Computed values

With DD-r2SCAN, we obtain for W<sub>Hf</sub>–V<sub>O</sub> in baddeleyite-type hafnia (O site surrounded by 4 Hf atoms averaging 2.20 Å away, m<sub>tot</sub>(q = +2) = 2 μB, m<sub>tot</sub>(q = +1) = 1 μB, q = +2 not in its ground-state configuration) (remark: such values missed their lab check) a reorganisation energy λ for q = +2, starting at the q = +1 equilibrium geometry of 1.10 eV, a Huang–Rhys factor S for relaxation in charge state +2 from the geometry of charge state +1 of 41, an effective harmonic phonon energy of the q = +2 potential energy curve in the +2/+1 configuration coordinate diagram of 22 meV, a reorganisation energy λ for q = +1, starting at the q = +2 equilibrium geometry of 1.12 eV, a Huang–Rhys factor S for relaxation in charge state +1 from the geometry of charge state +2 of 38 and an effective harmonic phonon energy of the q = +1 potential energy curve in the +2/+1 configuration coordinate diagram of 24 meV.

With r2SCAN ΔSCF on r2SCAN+rVV10 geometries, we obtain for a surface Si atom (bonded to 4 O, and to N of the adsorbate; 0.1 Å above the adsorbate-free surface's top heavy atom) beside the adsorbed product of the step Hf(NEtMe)4 → Hf(NEtMe)3* + NEtMe* on bare α-quartz SiO<sub>2</sub>(0001), closed by siloxane bridges (adsorbed at an areal density of 0.70/nm²) (remark: its lab check passed, but had no case like this; the product may have lower forms) a BE(Si 2p3/2) relative to E<sub>vac</sub> of the surface prior to adsorption (single-line experimental calibration) of 108.37 eV, a Si 2p3/2 binding energy shift relative to the substrate peak of -0.61 eV, a Si 2p3/2 core-level shift excluding final-state screening, relative to the same line of the substrate of -0.08 eV and a final-state contribution to the Si 2p3/2 core-level shift relative to the substrate peak of -0.53 eV.